Calculated properties

crystal  symmetry  case  method  remark  result
rhombohedral ordered Sn0.5Ge0.5  R-3m, rhombohedral  -  GFN1-xTB (tight binding)  -  lowest zone-center optical phonon frequency (negative if imaginary) 40.18 cm⁻¹
orthorhombic Co2Ru2MoTa  Imm2, orthorhombic  -  PBEsol  -  ρ_calc 12.34 g/cm³; average nearest-neighbor distance 2.522 Å; unit-cell parameter a 4.742 Å; cell parameter along the b axis 4.955 Å; cell parameter along the c axis 6.835 Å; mean Mo-site bond distance (CN = 16) 2.872 Å
orthorhombic Pb2PTaO6  Amm2, orthorhombic  -  PBEsol  doubtful  harmonic average of the effective mass of holes over crystal directions 0.751 m₀
tetragonal Co3Ru3MoTi  P4mm, tetragonal  -  vdW-DF2  -  calculated E_gap 0.00 eV
AlBNP  P-6m2  -  rVV10  doubtful: it relaxed to a cell whose proportions differ from the given one's by over 8%  lowest zone-center optical phonon frequency (negative if imaginary) 42.86 cm⁻¹
monoclinic VWO4  P21/c, monoclinic  +1.6% biaxial strain in the (010) plane, other dimensions held  PBE  -  magnetization M 0.42 μB/atom
rhombohedral neodymium aluminum oxide (NdAlO3)  R-3c, rhombohedral  -  PBE  -  largest local magnetic moment (spin contribution) 2.830 μB
hexagonal Al3Zr2C4  P63/mmc, hexagonal  -  revPBE  doubtful: it includes the strain energy of another functional's geometry  enthalpy of formation -0.53 eV per atom
HfS2  -  sheet  r2SCAN  -  CBM depth below vacuum 5.05 eV
hexagonal Mg4AsCl5  P-62m, hexagonal  -  SevenNet-l3i5 (machine-learned potential)  -  c44 17.30 GPa; Poisson's ratio from the Hill-averaged bulk and shear moduli 0.352; vL (polycrystal) 4.861 km/s; shear sound speed (polycrystalline) 2.324 km/s; Debye characteristic temperature from elastic data 263.9 K
tetragonal SnZrBa2O6  P4/mmm, tetragonal  -0.5% biaxial strain in the (001) plane  PBEsol  -  unit-cell parameter a 4.154 Å; cell parameter along the c axis 8.302 Å; ρ_calc 6.731 g/cm³; average nearest-neighbor distance 2.239 Å; shortest center-to-vertex distance in the Sn coordination polyhedron 2.057 Å; largest Sn–ligand distance in the first coordination shell 2.077 Å
tetragonal InBP2  P-4m2, tetragonal  -  PET-MAD-S 1.6 (machine-learned potential)  -  lowest zone-center optical phonon frequency (negative if imaginary) 54.45 cm⁻¹
YInAlN3  P3m1  -  AM05  -  calculated minimum direct energy gap 1.913 eV
AuInClBr  Amm2  on the lattice of AgInClBr  TPSS  doubtful  DOS within ~0.2 eV of EF 0.203 states/eV per atom
monoclinic Ge2Sb2S5  Cm, monoclinic  +2% biaxial strain in the (001) plane  r2SCAN  -  unit-cell parameter a 12.52 Å; cell parameter along the b axis 5.587 Å; cell parameter along the c axis 8.881 Å; ρ_calc 4.104 g/cm³; average nearest-neighbor distance 2.454 Å; shortest center-to-vertex distance in the S coordination polyhedron 2.366 Å
rhombohedral Sc2GeTe4  R3m, rhombohedral  +4.5% shear strain between [1-100] and [0001]  rev-vdW-DF2  -  average nearest-neighbor distance 2.841 Å; shortest center-to-vertex distance in the Ge coordination polyhedron 2.783 Å; largest Ge–ligand distance in the first coordination shell 2.790 Å